Calculated properties

Compound	Symmetry	Case	Functional	Remark	Result
a-In-Ga-O (cation ratio In:Ga = 1:5)	-	O atom (of those within 4 Å) whose 1s level changes most at interstitial H (charge -1)	r²SCAN	such values missed their lab check; a learned potential made the glass; some sites include a lasting rearrangement of the glass; most sites probably have a lower form	size of the quadrupole coupling C_Q of ¹⁷O (mean over the 8 sites where it's bonded to 1 In and 2 Ga) 5.66 MHz; size of the quadrupole coupling C_Q of ¹⁷O (mean over the 5 sites where it's bonded to 1 In and 3 Ga) 2.87 MHz
added Pt atom in a-InGaZnO$_{4}$	-	average of the lowest-energy sites of the cells	r2SCAN+rVV10 on r2SCAN geometries	not checked against measurements; a learned potential made the glass	transition level above valence band (+4/+2) 0.11 eV
BiSbTe3	P2/m	Ru on Sb's site, an ordered alloy, with the pure elements as reservoirs	HSE06	an unsure finite-size correction; a hybrid suits this metal reservoir poorly; not checked against measurements	formation energy with Fermi level in mid gap 0.13 eV; most stable charge with Fermi level in mid gap -1 e; formation energy with Fermi level at valence band top (charge 0) 0.38 eV; formation energy with Fermi level at valence band top (charge -1) 0.45 eV
a-Ga-Zn-O (cation ratio Ga:Zn = 5:1)	-	Ga atom (bonded to 5 O; 3.50 Å from the defect) at an O vacancy (charge 0; the missing O was bonded to 3 Ga; nearest metals Ga at 1.3 Å, Ga at 1.4 Å, Ga at 3.0 Å, Ga at 3.2 Å and Ga at 3.5 Å)	r²SCAN	not checked against measurements; a learned potential made the glass; includes a lasting rearrangement of the glass; with the core hole its sign may differ	initial-state Ga 1s binding-energy shift (relative to its element's mean in the defect-free film) -0.14 eV; initial-state Ga 1s binding-energy shift (relative to the same atom without the defect) 0.41 eV
ZnInGaO4	R3m	Ce on In's site, ordered model, charge +1, no free-carrier scattering, 1e20 defects/cm³	HSE06 (partly with r2SCAN force constants) + T-matrix and Boltzmann transport	the same calculation in r2SCAN missed its lab check on dopants that give free carriers; the real, disordered material conducts heat much less well	mean phonon-defect scattering rate from the mass change alone (0.5 THz) 0.00074 ns⁻¹; mean phonon-defect scattering rate from the mass change alone (1 THz) 0.012 ns⁻¹; mean phonon-defect scattering rate from the mass change alone (1.5 THz) 0.076 ns⁻¹; mean phonon-defect scattering rate from the mass change alone (2 THz) 0.29 ns⁻¹; mean phonon-defect scattering rate from the mass change alone (3 THz) 9.1 ns⁻¹; mean phonon-defect scattering rate from the mass change alone (4 THz) 5.9 ns⁻¹
a-In-Ga-O (cation ratio In:Ga = 1:2)	-	O atom (bonded to 2 In and 2 Ga; 3.92 Å from the defect) at interstitial H (charge -1; as a hydroxyl; nearest metals Ga at 2.4 Å, In at 2.8 Å, Ga at 2.9 Å, Ga at 3.1 Å and Ga at 3.4 Å)	r²SCAN	not checked against measurements; a learned potential made the glass; metals trap two of the electrons, and in HSE06 such forms are almost never as stable as charge +1; without the cell's charged background, about 0.2 eV higher per unit of positive charge; with the core hole its sign may differ	initial-state O 1s binding-energy shift (relative to its element's mean in the defect-free film) 0.37 eV; initial-state O 1s binding-energy shift (relative to the same atom without the defect) 0.06 eV
bare (0001) surface of α-Al$_{2}$O$_{3}$	-	C atom (in C6H16NSi; bonded to 3 H and C; one of 4 alike) of the adsorbed product of the step SiH3* → SiH2* + H* (earlier: SiH3(NiPr2) dissociates at its bond to NiPr2), adsorbed at a surface density of 0.73 × 10¹⁴ per cm²	PBEsol ΔSCF on r2SCAN+rVV10 geometries	not checked against measurements; the product may have lower forms	core-level C 1s binding-energy shift (relative to C bonded to 3 H and C in gaseous SiH3(NiPr2)) -1.20 eV
near-interface O vacancy in Al$_{2}$O$_{3}$/Ge(001)	-	in amorphous Al$_{2}$O$_{3}$, 0.4 Å from interface 1, where the upper (001) face of Ge meets Al$_{2}$O$_{3}$	TASK	one site in one model; one charge is only metastable; includes a wider rearrangement of the stack; the carrier is trapped on other atoms nearby; its rebonding leaves an atom further out short of a bond; the same calculation in HSE06 missed its lab check	transition level above valence band of Ge (0/-1) 1.28 eV; transition level above valence band of Ge (0/-2) 0.88 eV
N1 Zr1	#225	germanium interstitial defect ($\mathrm{Ge_{i}}$)	r²SCAN	not checked against measurements; it pushes an atom of N off its site	solution energy (against bulk Ge) 8.10 eV
CaF2(111)	-	reaction Ca* + 2 F* + SiH4(g) → Ca vacancy + CaHF(g) + SiH3F(g) at a top Ca atom (originally bonded to 7 F), 1.52 nm² cell	HSE06-D3(BJ)//r2SCAN+rVV10	r2SCAN+rVV10 missed its lab check on which materials etch	overall reaction energy per atom removed 7.55 eV
surface-hydroxylated m-HfO$_{2}$($\bar{1}$11) (2.3 OH_t and 2.3 OH_br per nm²)	-	C atom (bonded to 3 H and N; one of 8 alike) of intact adsorbed Sn(NMe2)4, adsorbed at a surface density of 0.76 × 10¹⁴ per cm²	r2SCAN on r2SCAN+rVV10 geometries	at best metastable, as a reacted form is lower	Bader charge of C (ground state) 0.37 e; Bader charge of C (with the core hole, counting its charge) -0.76 e; adsorbate's gain of Bader electrons with the core hole (which overstates the charge transfer) 0.14; range of the initial-state C 1s shifts over the like atoms (highest less lowest) 0.57 eV
hydroxylated m-ZrO$_{2}$($\bar{1}$11) at a bridging OH coverage of 4.5 nm⁻²	-	C atom (bonded to 3 H and S) of intact adsorbed MeSO3H, adsorbed at a surface density of 0.75 × 10¹⁴ per cm²	HSE06 ΔSCF on r2SCAN+rVV10 geometries	its lab check passed, but had no case like this; at best metastable, as a reacted form is lower; a bond of the surface opens	core-level C 1s binding energy (from the vacuum level of the adsorbate-free surface, calibrated to one measured line) 290.55 eV